Calculated properties

Sc3In3Sb2Te4 (P-1) by r²SCAN => a-axis lattice constant 7.393 angstrom, b-axis length 7.481 angstrom, unit-cell edge length c 7.642 angstrom, volumetric mass density 5.816 g/cm³, ⟨dNN⟩ 2.956 angstrom
scandium digermanide (Cmcm), (001) biaxial strain, ε = -2.4% by HSE06 => DOS within ~0.2 eV of EF 0.288 states/eV per atom, strain energy Es 12.19 meV atom⁻¹, mean biaxial stress (tension positive) -4.727 GPa
MnPtCu2 (P4/mmm), at a pressure of 2.5 GPa by optB88-vdW => net magnetic moment μ 1.13 μB/atom
La3Ag2NiGa2Sn (Amm2) by r²SCAN => a-axis lattice constant 4.203 angstrom, b-axis length 12.99 angstrom, unit-cell edge length c 7.656 angstrom, volumetric mass density 7.544 g/cm³, ⟨dNN⟩ 2.863 angstrom
ordered Ga0.2Al0.8As0.8Sb0.2 (Imm2), (001) biaxial strain, ε = +0.75% by r²SCAN => directionally averaged hole effective mass (harmonic mean) 0.245 m₀, strain energy Es 0.916 meV atom⁻¹, mean biaxial stress (tension positive) 0.827 GPa
Cs2Cu2HfSe4 (C2) by WC (remark: doubtful: it includes the strain energy of another functional's geometry) => total energy with respect to the C222 configuration with 100% unlike-atom pairs 141.7 meV atom⁻¹
Sc4AgZn2Al (C2/m), C2/m order by r²SCAN => DOS within ~0.4 eV of EF 0.696 states/eV per atom, energy relative to the R-3m ordering 0.821 meV atom⁻¹
ordered NbAs0.5P0.5 (Cm) by r²SCAN => computed energy band gap 0.00 eV
C12H14MnN4O14 (P-1), at a pressure of 1 GPa by rVV10 => largest local spin magnetic moment μ_spin 3.284 μ_B
TaRhCoPt (Pmmm), -0.5% strain applied along the [001] axis by PBEsol => net magnetic moment μ 0.17 μB/atom
HfMoPtS6 (Cm) by rVV10 => cell volume per atom 20.3 A^3/atom
Ti3Ni2Cu (P-3m1) by r²SCAN => a-axis lattice constant 4.208 angstrom, unit-cell edge length c 5.369 angstrom, volumetric mass density 6.546 g/cm³, ⟨dNN⟩ 2.535 angstrom
BaSr2Ag3O6 (C2/m) by HSE06 => DOS within ~0.4 eV of EF 0.124 states/eV per atom
HfVBr6 (P-31m), spins parallel by HSE06+D3(BJ) => largest local spin magnetic moment μ_spin 2.581 μ_B
SmAgGe (Cmc21) by PBEsol => enthalpy of formation -0.55 eV per atom
MgCr2Pd9 (I4/mmm) by PBEsol (remark: not the ground state) => net magnetic moment μ 0.41 μB/atom
Zr2CoPtCu2Al2 (P-4m2) by LDA => DOS within ~0.2 eV of EF 0.672 states/eV per atom
TiFe4Ir (F-43m), parallel spins by LDA => DOS within ~0.2 eV of EF 1.334 states/eV per atom, spin polarization near the Fermi level -3.52 %, largest local spin magnetic moment μ_spin 1.583 μ_B
Ca2HfTi3Ir4 (C222) by PBEsol => computed energy band gap 0.00 eV
MgZn5S6 (C222) by PBEsol => electron effective mass 0.18 m₀
Co2PtAl3 (P4/mmm) by SevenNet-l3i5 (machine-learned potential) => c44 74.37 GPa, Poisson's ratio from the Hill-averaged bulk and shear moduli 0.370, vL (polycrystal) 5.446 km/s, isotropic aggregate VS 2.471 km/s, Debye temperature from elastic wave velocities 356.9 K
ordered SrZr0.5Ti0.5N2 (P4mm) by PET-MAD-S 1.6 (machine-learned potential) => bulk modulus B 116 GPa
Pb2SnS3 (Amm2), -1.5% strain applied along the [001] axis by HSE06 => computed smallest valence-to-conduction band gap at the same k-point 1.243 eV
SrGeS2 (P4/mmm) by GAM => bulk modulus B 49 GPa
Mn5Te4 (I4/m), FM spin arrangement by HSE06 => net magnetic moment μ 2.59 μB/atom
uranium diantimonide (Pnma) by r²SCAN (remark: doubtful: differences from other cells or methods may come from unequal k-meshes, smearings or other settings) => spin polarization near the Fermi level 56.69 %
carbon dioxide (Cmce), at a pressure of 2 GPa by optB86b-vdW => computed energy band gap 6.60 eV
Mg2ScPd9 (R-3m), at a pressure of 12 GPa by r²SCAN => DOS within ~0.4 eV of EF 0.571 states/eV per atom
ordered MgP0.5Sb1.5 (Cmc21) by PBEsol => cell volume per atom 30.6 A^3/atom
Ti4ZrC4 (I4/m) by PET-MAD-S 1.6 (machine-learned potential) => Voigt–Reuss–Hill shear modulus 122.4 GPa, Hill Young's modulus EH 299.9 GPa, c11 360.0 GPa, c12 80.51 GPa, c13 94.21 GPa, c33 380.8 GPa
ordered Sn0.5Ge0.5Se (Pmn21), +1% strain applied along the [100] axis by rev-vdW-DF2 (remark: doubtful) => electron effective mass 0.23 m₀
Ga2AlN2As (P3m1) by r²SCAN => enthalpy of formation -0.47 eV per atom